{"formula": "half-Heusler MnPtSn", "case": "(111) facet, Sn-terminated, with Pt beneath", "xc": "r2SCAN", "work function [eV]": 4.49}
{"formula": "Sc6FeGa2", "sg": "P-62m", "case": "(10-10) surface, ending in Sc over Ga", "xc": "r2SCAN", "work function [eV]": 3.49}
{"formula": "Hf2N (dihafnium nitride)", "sg": "Pnnm", "case": "(100) facet, Hf-terminated, with N beneath", "xc": "r2SCAN", "work function [eV]": 3.78}
{"formula": "BaScCo4P4", "sg": "P4/mmm", "case": "(001) facet, terminated by a half layer of Ba, with P beneath", "xc": "r2SCAN", "work function [eV]": 1.80}
{"formula": "ZrRh", "sg": "Pnma", "case": "(001) surface, ending in Zr over Rh", "xc": "r2SCAN", "work function [eV]": 3.87}
{"formula": "NbPd3Zn2", "sg": "P4/mmm", "case": "(100) facet, terminated by a half layer of NbZn2, with 3 Pd beneath", "xc": "r2SCAN", "work function [eV]": 4.14}
{"formula": "Ru2FeSn", "sg": "Fm-3m", "case": "(111) facet, Ru-terminated, with Fe beneath", "xc": "r2SCAN", "work function [eV]": 3.92}
{"formula": "Hf4BN3", "sg": "Pm-3m", "case": "(100) surface, ending in Hf2BN over Hf2N2", "xc": "r2SCAN", "work function [eV]": 3.50}
{"formula": "HoNiSi2", "sg": "Cmcm", "case": "(131) surface, ending in Ni over Si", "xc": "r2SCAN", "work function [eV]": 4.10}
{"formula": "NiGaGe", "sg": "F-43m", "case": "(100) facet, terminated by a half layer of Ni, with GaGe beneath", "xc": "r2SCAN", "work function [eV]": 4.47}
{"formula": "Fe3AlC", "sg": "R-3m", "case": "(11-20) facet, FeAlC-terminated, with 2 Fe beneath", "xc": "r2SCAN", "work function [eV]": 4.44}
{"formula": "CaSc3(BO3)4", "sg": "R32", "case": "(01-12) facet, O-terminated, with 2 O beneath", "xc": "r2SCAN", "work function [eV]": 5.80}
{"formula": "InZr4N3", "sg": "P6_3/mmc", "case": "(10-11) facet, Zr-terminated, with N (out of ZrN), In, Zr, Zr, Zr, N, N, ZrN, Zr, In, N and Zr beneath", "xc": "r2SCAN", "work function [eV]": 2.99}
{"formula": "NiSi2", "sg": "Cmce", "case": "(001) surface, ending in 2 Si over Si", "experiment": "NiSi2 (Fm-3m): work function = 5.03 eV", "xc": "r2SCAN", "work function [eV]": 4.72}
{"formula": "SrPt3Al2", "sg": "P6/mmm", "case": "(10-10) facet, terminated by a half layer of SrPt, with Al beneath", "xc": "r2SCAN", "work function [eV]": 3.00}
{"formula": "Mn3SbTe3", "sg": "P6_3/m", "case": "(11-20) facet, terminated by Mn (out of MnTe), with Te (out of MnTe), Te (out of MnTe), Te, Mn (out of MnTe) and Mn beneath", "xc": "r²SCAN+rVV10", "work function [eV]": 5.07}
{"formula": "Zr2Nb2C3", "sg": "C2/m", "case": "(100) facet, Zr-terminated, with Nb beneath", "xc": "r2SCAN", "work function [eV]": 4.49}
{"formula": "Lu2Ta2O7", "sg": "Fd-3m", "case": "(100) facet, terminated by 5 O, with O beneath", "xc": "r2SCAN", "work function [eV]": 4.59}
{"formula": "BaNiSn3", "sg": "I4mm", "case": "(101) facet, terminated by a half layer of Ba, with Sn and Ni beneath", "xc": "r2SCAN", "work function [eV]": 2.67}
{"formula": "MoSi2-type Zr2Pd", "case": "(103) facet, Zr2Pd-terminated, with Zr2Pd beneath", "xc": "r2SCAN", "work function [eV]": 3.85}
{"formula": "CaLaMgZn", "sg": "P4mm", "case": "(001) facet, Ca-terminated, with Zn beneath", "xc": "r2SCAN", "work function [eV]": 3.03}
{"formula": "TmAl2", "sg": "Fd-3m", "case": "(111) surface, ending in Tm over Al", "xc": "r2SCAN", "work function [eV]": 3.38}
{"formula": "Ca2Pd2Al", "sg": "C2/c", "case": "(100) surface, ending in Ca over Pd", "xc": "r2SCAN", "work function [eV]": 3.10}
{"formula": "AuBe5-type LuCu5", "case": "(111) facet, terminated by 3 Cu, with Lu beneath", "xc": "r2SCAN", "work function [eV]": 4.73}
{"formula": "DyAu3Al7", "sg": "R-3c", "case": "(01-12) facet, terminated by a half layer of Al, with Al and AuAl beneath", "xc": "r2SCAN", "work function [eV]": 4.35}
{"formula": "CuGe2As3", "sg": "Imm2", "case": "(011) surface, ending in Cu over As", "xc": "r2SCAN", "work function [eV]": 4.58}
{"formula": "TiMoC2", "sg": "R-3m", "case": "(10-11) surface, ending in Ti over C", "xc": "r2SCAN", "work function [eV]": 3.05}
{"formula": "SnV2O6", "sg": "P-31m", "case": "(0001) facet, Sn-terminated, with 3 O beneath", "xc": "r2SCAN", "work function [eV]": 4.39}
{"formula": "Sc2ZrCu", "sg": "P4/mmm", "case": "(001) surface, ending in Zr over Sc", "xc": "r2SCAN", "work function [eV]": 3.42}
{"formula": "Dy2Mo3Si4", "sg": "P2_1/c", "case": "(001) facet, Mo-terminated, with Dy beneath", "xc": "r2SCAN", "work function [eV]": 3.51}
{"formula": "La2Ag3InGa4", "sg": "P-4m2", "case": "(112) surface, ending in Ag over Ga", "xc": "r2SCAN", "work function [eV]": 3.81}
{"formula": "Ti2VIr", "sg": "Ama2", "case": "(011) surface, ending in half a plane of Ti over TiVIr", "xc": "r2SCAN", "work function [eV]": 3.78}